Calculated properties

gas-phase dissociative ionization e⁻ + GaF3(py) → GaF3⁺ + pyridine + 2 e⁻, py: pyridine | PBE0-D3(BJ)//ωB97X-D3(BJ) (remark: not checked against measurements) | thermochemical onset at 0 K 15.38 eV
SiBr⁻ formation by electron attachment to gas-phase SiOBr with loss of a neutral oxygen atom | r²SCAN-D4//ωB97X-D3(BJ) (remark: not checked against measurements) | thermochemical onset at 0 K 4.34 eV
gas-phase dissociative electron attachment e⁻ + Ni(CO)2(NMe3) → Ni(CO)2⁻ + NMe3 | B2GP-PLYP-D3(BJ)//ωB97X-D3(BJ) (remark: not checked against measurements; the double hybrid and the other functionals disagree; spin-contaminated) | thermochemical onset at 0 K 2.69 eV
gas-phase dissociative ionization e⁻ + nPrSH → CH3CH2CHSH⁺ + H + 2 e⁻, parent molecule: 1-propanethiol | r²SCAN-D4//ωB97X-D3(BJ) (remark: not checked against measurements) | thermochemical onset at 0 K 10.55 eV
the gas-phase ion-pair formation e⁻ + (CH2SiH3)2 → SiH3CH2CH2⁺ + SiH3⁻ + e⁻, parent molecule: 1,4-disilabutane | ωB97M-V//ωB97X-D3(BJ) (remark: not checked against measurements) | thermochemical onset at 0 K 9.05 eV
gas-phase electron-impact dissociative ionization e + ZrCl3(OCH2CF3) → ZrCl3⁺ + OCH2CF3 + 2e | r²SCAN-D4//ωB97X-D3(BJ) (remark: not checked against measurements) | thermochemical onset at 0 K 12.61 eV
dissociative electron ionisation of an isolated YCl3(OH2) molecule into YCl2(OH2)⁺, atomic chlorine and 2 outgoing electrons | r²SCAN-D4//ωB97X-D3(BJ) (remark: not checked against measurements) | thermochemical onset at 0 K 11.23 eV
reaction OsO2F2(g) + e⁻ → OsO2F⁺(g) + F⁻(g) + e⁻ | PBE0-D3(BJ)//ωB97X-D3(BJ) (remark: not checked against measurements) | thermochemical onset at 0 K 10.41 eV
gas-phase dissociative electron attachment e⁻ + MoO2Cl2(NHMe2) → MoOCl2(NHMe2) + O⁻ | B2GP-PLYP-D3(BJ)//ωB97X-D3(BJ) (remark: not checked against measurements; a ground state's spin is unsure) | thermochemical onset at 0 K 4.62 eV
dissociative electron ionisation of an isolated HfCl3 molecule into HfCl2⁺, atomic chlorine and 2 outgoing electrons | CCSD(T)//ωB97X-D3(BJ) (remark: not checked against measurements) | thermochemical onset at 0 K 12.71 eV
gas-phase ion-pair formation e⁻ + BMe2(OCH2CF3) → BMe(OCH2CF3)⁺ + CH3⁻ + e⁻ | r²SCAN-D4//ωB97X-D3(BJ) (remark: not checked against measurements) | thermochemical onset at 0 K 10.46 eV
the gas-phase dissociative electron attachment e⁻ + HCS → CS⁻ + H | ωB97M-V//ωB97X-D3(BJ) (remark: not checked against measurements) | thermochemical onset at 0 K 2.08 eV